Crystal & Symmetry & System & experiment & Functional & Remark & Result \\
\hline
Nb₂AlC MAX phase & - & - & - & optB86b-vdW & doubtful: it includes the strain energy of another functional's geometry & formation energy -0.59 eV/atom \\
RbTlAg2Te2 & P-3m1 & - & - & r2SCAN & - & volume 32.3 Å³/atom \\
AlAs & Pa3̄, no. 205 & in the GaAs lattice & unstrained AlAs (F-43m): longitudinal speed of sound 5.7 km/s (approximate, derived from GaAs/AlAs superlattice line frequencies with elastic model, along growth axis, Raman folded acoustic phonons); unstrained AlAs (sphalerite, F-43m): Debye temperature 400 K; unstrained AlAs (zincblende, F-43m): Poisson's ratio 0.26 & r2SCAN & - & Poisson's ratio (Hill average) 0.223; longitudinal speed of sound in a polycrystal 5.949 km/s; transverse speed of sound in a polycrystal 3.552 km/s; elastic Debye temperature 423.6 K \\
Cu₃AuS₂ & R32, no. 155 & - & - & PBEsol & without LO-TO splitting & highest zone-center phonon frequency 395 cm-1 \\
InAu₂Sb₃ & Imm2, no. 44 & - & - & r2SCAN & - & formation energy -0.03 eV/atom \\
cubic WO₃ & - & +1.5% [110]/[001] shear strain & unstrained WO3 (P21/c): band gap 2.7 eV (indirect) & HSE06 & - & calculated band gap 1.69 eV \\
CrPt₆In & P4/mmm, no. 123 & - & - & MACE-MPA-0 (machine-learned potential) & - & volume 15.8 Å³/atom \\
YFeC2 & Amm2 & - & - & SevenNet-0 (machine-learned potential) & - & volume 12.3 Å³/atom \\
AgCu₂BiSe₄ & I4̄2m, no. 121 & - & - & SevenNet-l3i5 (machine-learned potential) & - & shear modulus (Hill average) 9.28 GPa; Young's modulus (Hill average) 26.31 GPa; elastic constant C11 59.16 GPa; elastic constant C12 48.65 GPa; elastic constant C13 49.11 GPa; elastic constant C33 68.14 GPa \\
TaCo₄Cu & F4̄3m, no. 216 & ε_biax = +4.5% in the (001) plane & - & PET-OMat-S (machine-learned potential) & - & energy relative to the unstrained cell 35.94 meV/atom; mean in-plane stress, positive in tension 10.04 GPa \\
RbAsBr₄ & C2, no. 5 & - & - & rev-vdW-DF2 & - & calculated band gap 2.38 eV \\
Pt₄Pd₅ & I4/mmm, no. 139 & - & - & EAM (force field) & - & volume 15.1 Å³/atom \\
Sc₂MnCuSn₄ & Amm2, no. 38 & - & - & r2SCAN & - & density of states within about 0.2 eV of the Fermi level 0.398 states/eV per atom; spin polarisation near the Fermi level 10.56 %; largest spin moment on one atom 3.084 μB \\
Na₂CN₂ & C2/m, no. 12 & ε_biax = +2% in the (001) plane & - & HSE06 & - & calculated smallest direct gap 4.481 eV; hole mass (harmonic mean over directions) 2.286 m_e; energy relative to the unstrained cell 2.637 meV/atom; mean in-plane stress, positive in tension 1.421 GPa \\
Au₄Ag₃ & Immm, no. 71 & - & - & EAM (force field) & - & volume 16.8 Å³/atom \\
Zr₂Pt₆B & Fm3̄m, no. 225 & - & - & SCAN & doubtful: it includes the strain energy of another functional's geometry & formation energy -0.89 eV/atom \\